compound & system & functional & remark & Fermi-contact hyperfine coupling a for silicon-29 [MHz] & ²⁹Si dipolar hyperfine coupling T (A∥ = a$_{iso}$ + 2T) [MHz] \\
\hline
c-Si & pair made of substitutional Sb and a Si vacancy, charge 0, spin 1/2, about Cs symmetry, nucleus: Si with 3 Si at 2.34 to 2.35 Å, with the most spin & PBEsol on HSE06 geometries & the ground state is unsure; the isotropic part lacks core polarization & -240 & -41.3 \\